- MgZrNi4 (space group F-43m): r2SCAN calculated E_gap 0.0 eV
- Ag5ScF8 (space group C2): HSE06 calculated E_gap 2.8 eV
- tetragonal SnGe2Si (space group I-42d): DD-RSH-CAM with spin-orbit coupling calculated E_gap 0.8 eV
- orthorhombic Rb2LiNbSe4 (space group Fddd): HSE06 calculated E_gap 2.6 eV
- tetragonal Ge3P4 (space group I-42m): HSE06 calculated E_gap 0.6 eV
- monoclinic Ag2CdSiSe3S (space group Cm): an optimally tuned hybrid with spin-orbit coupling calculated E_gap 1.9 eV
- triclinic NiAuF6 (space group P-1): HSE06 calculated E_gap 1.8 eV
- tetragonal CaVO2 (space group I41/amd): HSE06 calculated E_gap 3.4 eV
- monoclinic titanium(IV) carbonate (Ti(CO3)2) (space group P21/c): HSE06 calculated E_gap 3.5 eV
- Sc2GaP (space group Cmcm): r2SCAN+rVV10 calculated E_gap 0.0 eV
- rhombohedral Sb2Te2S (space group R-3m): HSE06 (remark: without spin-orbit coupling) calculated E_gap 0.3 eV
- orthorhombic CaLaGa3S7 (space group Cmm2): HSE06 calculated E_gap 3.4 eV